Simulation summary

Zr₂NbNi₄Si₄ in Imm2, #44 | GGA-PBEsol | ΔH_f -0.88 eV atom⁻¹
Ta4V5 in I4/mmm | r2SCAN-L (remark: doubtful: it includes the strain energy of another functional's geometry) | ΔH_f 0.04 eV atom⁻¹
Rb₂BaSiSe₄ in I4̄2m, #121 | r²SCAN | ΔH_f -1.33 eV atom⁻¹
WCrSe₆ in P4/nmm, #129 | LAK (remark: doubtful: it includes the strain energy of another functional's geometry) | ΔH_f 0.28 eV atom⁻¹
SrZrTeO₆ in P312, #149 | N12 | ΔH_f -2.34 eV atom⁻¹
CoNi₂Sn₄ in R3̄m, #166 | GGA-PBEsol | ΔH_f -0.20 eV atom⁻¹
Hf₂TiO in Cc, #9 | r²SCAN | ΔH_f -1.45 eV atom⁻¹
AuCuSb in P213 | GGA-PBEsol | ΔH_f 0.01 eV atom⁻¹
V₅CrMn₆ in Immm, #71 | MACE-MPA-0 (machine-learned potential) | ΔH_f -0.26 eV atom⁻¹
CsNaTa₂O₆ in Amm2, #38 | GGA-PBEsol | ΔH_f -2.62 eV atom⁻¹
Ba₂MgN₆Ge₆O₆ in R3̄, #148 | r²SCAN | ΔH_f -1.17 eV atom⁻¹
ScHfNi₄Si₂ in Amm2, #38 | r²SCAN | ΔH_f -0.74 eV atom⁻¹